Simulation summary

rev-vdW-DF2 run on HI adsorbed on Rh(111) precovered with 1.3 hfac per nm², 1.57 nm² cell, hfac: hexafluoroacetylacetonate finished: shortest I-Rh distance (adsorbate I, surface Rh) = 2.64 Å, intramolecular I–H bond length of the adsorbed species = 1.66 Å
PBE0-D3(BJ)/SMD//B3LYP-D4 run on aqueous cleavage of the Si-O bond of Si(OH)2-O in the ring Si(OH)2O(SiH2O)4 (a cluster model of SiO2) by two HF, 3 further explicit waters, etchant at 1 mol/L, its parts already together, associative path (remark: this method missed its lab check) finished: Gibbs free energy of association of the separated reactants into the reactant complex at 25 °C = 20.1 kJ/mol, relative Gibbs free energy of TS1 (Si-F bond forming and 2 H transfers, 25 °C, separated reactants set to zero) = 54.0 kJ/mol, ΔG of the first intermediate (adduct) vs. separated reactants at 25 °C = 40.2 kJ/mol, Gibbs free energy of the second transition state (H transfer) relative to the separated reactants at 25 °C = 44.9 kJ/mol, ΔG of the second intermediate vs. separated reactants (adduct, 25 °C) = 42.0 kJ/mol, free energy of the product complex with respect to the isolated reactants at 25 °C = 9.8 kJ/mol
HSE run on rutile TiO2, Mn_Ti defect, charge +1, spin 2, about C1 symmetry, nucleus: Ti with 6 O at 1.91 to 2.07 Å, 2.92 Å from the atom with the most spin, mean of 2 alike (remark: hardly checked against measurements for such a metal; a lower, rearranged state exists) finished: isotropic part of the ⁴⁷Ti hyperfine tensor = -1.53 MHz, dipolar hyperfine constant T for ⁴⁷Ti (A∥ = a_iso + 2T) = -0.22 MHz
PBE0-D3(BJ)/SMD//B3LYP-D4 with no outer waters run on the aqueous conversion of [Y(C3H2O4)(OH)(H2O)4] (pentagonal bipyramidal, singlet, ligand bound by 2 carboxyl O) to [Y(C3H2O4)(OH)(H2O)5] (dodecahedral, singlet, ligand bound by 2 carboxyl O), balanced by liquid water; ligand, in any protonation state: malonate (remark: not checked against measurements) finished: standard free energy change ΔG° at 25 °C = 18.9 kJ/mol